DFT results

## Zn2Mo3O8 in P63mc
r²SCAN+U results
four-phonon scattering fraction for heat-carrying modes at 300 K from the Boltzmann transport equation with r2SCAN+U: 4.8 %

## CuCrHfSe4 in Imma
HSE results
calculated bandgap: 0.73 eV

## Ni2Pd3 in C2/c
r²SCAN results
cell volume per atom: 13.5 A^3/atom

## Pr6Ni2N in C2/m
r²SCAN results
ΔHf: -0.40 eV per atom